According to DD-r²SCANH, rock-salt strontium monoxide (+1.6% (001) biaxial strain, out-of-plane dimension fixed) has a theoretical smallest valence-to-conduction band gap at the same k-point of 6.218 eV. Measurements on unstrained SrO (NaCl type, Fm-3m) find a smallest direct gap of 5.79 eV (single crystal, 2 K, direct gap at X point).

According to mBJ, HgILiSe (space group R3m) has a theoretical smallest valence-to-conduction band gap at the same k-point of 0.865 eV.

According to vdW-DF-C09, Mg$_{2}$Se$_{4}$TeZn$_{3}$ (space group Imm2) has a theoretical smallest valence-to-conduction band gap at the same k-point of 1.364 eV.

At the GGA-PBEsol level, CGeSi$_{2}$ (space group I$\bar{4}$2d) (-2.25% (001) biaxial strain, out-of-plane dimension fixed) shows a theoretical smallest valence-to-conduction band gap at the same k-point of 0.453 eV.

According to AK13, Mg2ZnN2 (space group I4/mmm) (at 8 GPa) has a theoretical smallest valence-to-conduction band gap at the same k-point of 0.870 eV.

According to DD-PBE0, GaLiPtZr (space group F$\bar{4}$3m) (under biaxial strain of +3% in the (001) plane) has a theoretical smallest valence-to-conduction band gap at the same k-point of 1.867 eV.

At the HSEsol level, Mg$_{5}$Se$_{2}$Te$_{3}$ (space group I$\bar{4}$m2) (+0.8% [001] uniaxial strain) shows a theoretical smallest valence-to-conduction band gap at the same k-point of 2.892 eV.

At the GW (G₀W₀@HSE06) level, PbRhTa (space group F$\bar{4}$3m) (fixed TaRhSn cell) shows a theoretical smallest valence-to-conduction band gap at the same k-point of 2.213 eV.

According to HSE, Cd$_{2}$HgS$_{4}$Zn (space group P$\bar{4}$m2) (fixed Cd$_{2}$HgZnSe$_{4}$ cell) has a theoretical smallest valence-to-conduction band gap at the same k-point of 1.423 eV.

According to HSE, AgCdGeNaSe$_{4}$ (space group I$\bar{4}$) (-0.5% [100] uniaxial strain) has a theoretical smallest valence-to-conduction band gap at the same k-point of 1.842 eV, an E$_{strain}$ of 0.058 meV per atom and a uniaxial stress (+ tensile, − compressive) of -0.130 GPa.

At the GGA-PBEsol level, BiCdI$_{6}$Rb (space group P312) (6 GPa) shows a theoretical smallest valence-to-conduction band gap at the same k-point of 2.381 eV.

At the LDA level, Ag$_{3}$NaSe$_{4}$Zr (space group P$\bar{4}$3m) (+2% (111) biaxial strain, out-of-plane dimension fixed) shows a theoretical smallest valence-to-conduction band gap at the same k-point of 1.376 eV.

According to OFR2, Cu$_{2}$HgSe$_{4}$Si (space group I$\bar{4}$2m) (-4.5% (001) biaxial strain, out-of-plane dimension fixed) has a theoretical smallest valence-to-conduction band gap at the same k-point of 0.466 eV.

At the r²SCAN level, ZrZnCoAl (space group F-43m) (remark: doubtful: the gap is so narrow that the bands may be crossed or inverted) shows a theoretical smallest valence-to-conduction band gap at the same k-point of 0.792 eV.

At the HSE level, zirconium orthogermanate (ZrGeO$_{4}$) (space group Cmmm) (-1.5% [100] uniaxial strain) shows a theoretical smallest valence-to-conduction band gap at the same k-point of 3.149 eV.

According to LDA, HfO$_{9}$Pb$_{3}$Zr$_{2}$ (space group P3m1) has a theoretical smallest valence-to-conduction band gap at the same k-point of 3.025 eV.

At the WC level, AsHgKSr (space group F$\bar{4}$3m) (fixed KSrHgSb cell) shows a theoretical smallest valence-to-conduction band gap at the same k-point of 0.762 eV.

At the HSE level, O$_{3}$PbRb$_{2}$ (space group Cmc2$_{1}$) (fixed Cs$_{2}$PbO$_{3}$ cell) shows a theoretical smallest valence-to-conduction band gap at the same k-point of 2.544 eV.

According to GW (G₀W₀@HSE06), CaCuFTe (space group P4/nmm) (under biaxial strain of +0.75% in the (001) plane) has a theoretical smallest valence-to-conduction band gap at the same k-point of 2.823 eV.

At the HSE level, BeCd3Se2Te2 (space group Pmm2) shows a theoretical smallest valence-to-conduction band gap at the same k-point of 1.509 eV.

According to WC, RbSeTl (space group R3m) (fixed RbTlS cell) has a theoretical smallest valence-to-conduction band gap at the same k-point of 1.514 eV.

At the MN12-SX level, Ba$_{2}$LaO$_{6}$Ta (space group C2/m) shows a theoretical smallest valence-to-conduction band gap at the same k-point of 5.270 eV.

At the HSE06+D3(BJ) level, gamma-indium(II) selenide (space group R3m) (uniaxial strain ∥ [11$\bar{2}$0]: -2.4%, transverse dimensions constant) shows a theoretical smallest valence-to-conduction band gap at the same k-point of 1.344 eV. As measured, unstrained InSe (rhombohedral, R3m) has a smallest direct gap of 1.35 eV.

At the HSE12s level, BeTe$_{2}$Zn (space group P$\bar{4}$m2) (+0.8% [110] uniaxial strain) shows a theoretical smallest valence-to-conduction band gap at the same k-point of 2.770 eV.